Task: estimate the SevenNet-l3i5 (machine-learned potential) result for BN2Sc [#160].
Answer: lowest optical phonon at the zone centre (negative if imaginary) 154.0 cm⁻¹

Task: estimate the PBEsol result for K2Be2AsBi [P-6m2].
Answer: lowest optical phonon at the zone centre (negative if imaginary) 44.42 cm⁻¹

Q: What does PBE+D3(BJ) give for Hf3Se10Zr2 [#164] ((0001) plane strained biaxially by +1%, remaining dimensions unchanged)?
A: The lowest optical phonon at the zone centre (negative if imaginary) is 13.75 cm⁻¹.

Q: What does PBEsol give for GeSi5N8 [R-3m] (+0.75% biaxial strain in the (0001) plane)?
A: The lowest optical phonon at the zone centre (negative if imaginary) is 215.5 cm⁻¹, the mean electronic relative permittivity is 5.602, the long-wavelength refractive index (mean over directions) is 2.367 and the birefringence (extraordinary less ordinary index) is 0.012.